Formula; Case; Theory; Result
the second intermediate in the aqueous cleavage of the Si-Si bond of SiH2(SiH3)-SiH3 (a cluster model of silicon) by OH⁻; "no further explicit waters, etchant at 1 mol/L, associative path; at this point: with the bond broken and a new group on the center"; B3LYP-D4/C-PCM; "Si-Si distance (bond to the leaving group) 4.093 Å; Si-O distance (new bond) 1.656 Å; angle between the new bond and the bond to the leaving group 49 degrees"
intermediate in the aqueous oxidation of the Si-Si bond of SiH(OH)2-SiH3 (a cluster model of silicon) by H2O2 with HF; "3 further explicit waters, etchant at 1 mol/L, its parts already together, multistep oxidation; at this point: adduct"; B3LYP-D4/C-PCM; Si-Si distance (bond to the leaving group) 2.370 Å
third transition state in the aqueous cleavage of the Si-Si bond of SiH(OSiH3)2-SiH3 (a cluster model of silicon's native oxide) by F⁻ with NH4⁺; "3 further explicit waters, etchant at 1 mol/L, its parts already together, associative path; at this point: 2 H transfers"; B3LYP-D4/C-PCM; "Si-Si distance (bond to the leaving group) 3.826 Å; magnitude of the imaginary frequency 1244 cm-1"
second transition state in the aqueous oxidation of the Si-Si bond of Si(OH)3-Si(SiH3)(GeH3)2 (a cluster model of SiGe) by H2O2; "3 further explicit waters, etchant at 1 mol/L, multistep oxidation; at this point: Si-O forms, Si-Si breaks, O-O breaks and 2 H transfers"; B3LYP-D4/C-PCM; "Si-Si distance (bond to the leaving group) 2.458 Å; magnitude of the imaginary frequency 423 cm-1"